Task: estimate the r²SCAN result for orthorhombic Mn3Al5 (Cmmm, #65).
Answer: Mn 3d electron count per atom (filled states) 5.9, occupied Mn 3d band center relative to the Fermi level -2.43 eV, Al 3p electron count per atom (filled states) 2.4 and occupied Al 3p band center relative to the Fermi level -4.08 eV

Q: What does r²SCAN give for monoclinic Bi2GaO5 (C2/c, #15)?
A: The Ga 4p electron count per atom (filled states) is 0.8, the occupied Ga 4p band center relative to the Fermi level is -4.13 eV, the O 2p electron count per atom (filled states) is 5.0 and the occupied O 2p band center relative to the Fermi level is -3.15 eV.

Task: estimate the r²SCAN result for orthorhombic Li2Ca3N6 (Pmma, #51).
Answer: optical dielectric constant (real part, 633 nm) -5.4 and Im(ε) at 633 nm 5.8

Task: estimate the r²SCAN result for tetragonal V4Zn (I4/mmm, #139).
Answer: bulk resistivity times mean free path along the axis where the product is largest 26.2 ×10⁻¹⁶ Ω m²